{"compound": "SnSiO4", "space_group": "No. 65", "method": "GW (G0W0@PBE)", "calculated energy band gap [eV]": 4.19}